{"formula": "monoclinic Cs2UF7 (101)", "sg": "P21/c, monoclinic", "xc": "r2SCAN+rVV10", "surface energy [J m-2]": 0.2}
{"formula": "tetragonal RaMn2As2 (103)", "sg": "I4/mmm, tetragonal", "case": "non-spin-polarized", "xc": "r2SCAN", "surface energy [J m-2]": 0.6}
{"formula": "monoclinic Cu2CdSnTe3S (100)", "sg": "Cm, monoclinic", "xc": "r2SCAN", "remark": "may be polar", "surface energy [J m-2]": 0.4}
{"formula": "monoclinic ordered CuIn0.5Ga0.5TeSe (20-1)", "sg": "C2, monoclinic", "xc": "r2SCAN+rVV10", "surface energy [J m-2]": 0.5}
{"formula": "tetragonal LiIr4Al3 (001)", "sg": "I4/mmm, tetragonal", "xc": "r2SCAN", "surface energy [J m-2]": 2.4}
{"formula": "tetragonal Ta3Ru5B2 (311)", "sg": "P4/mbm, tetragonal", "xc": "r2SCAN+rVV10", "surface energy [J m-2]": 3.5}
{"formula": "tetragonal AuInTe2 (101)", "sg": "I-42d, tetragonal", "xc": "r2SCAN+rVV10", "surface energy [J m-2]": 0.4}
{"formula": "tetragonal ordered Mg0.5Zn0.5S (112)", "sg": "P-4m2, tetragonal", "xc": "r2SCAN+rVV10", "surface energy [J m-2]": 0.7}
{"formula": "AlB2-type TiB2 (10-12)", "xc": "r2SCAN", "surface energy [J m-2]": 3.9}
{"formula": "Ru4AlGe3", "sg": "R3", "case": "(10-14) surface", "xc": "r2SCAN", "surface energy [J m-2]": 2.2}
{"formula": "orthorhombic SrCaGe (102)", "sg": "Pnma, orthorhombic", "xc": "r2SCAN", "surface energy [J m-2]": 0.8}
{"formula": "ZnSc2S4 thiospinel (100)", "xc": "r2SCAN", "surface energy [J m-2]": 0.6}
{"formula": "tetragonal Ca2SnN2 (001)", "sg": "P42/mbc, tetragonal", "xc": "r2SCAN", "surface energy [J m-2]": 0.6}
{"formula": "tetragonal Ti2CuSi2 (211)", "sg": "P4/mbm, tetragonal", "xc": "r2SCAN", "surface energy [J m-2]": 1.8}
{"formula": "Ge2Te2Se", "sg": "Cmc21", "case": "(151) surface", "xc": "r2SCAN+rVV10", "surface energy [J m-2]": 0.4}
{"formula": "PbSn7", "sg": "P-43m", "case": "(311) surface", "xc": "r2SCAN", "surface energy [J m-2]": 0.6}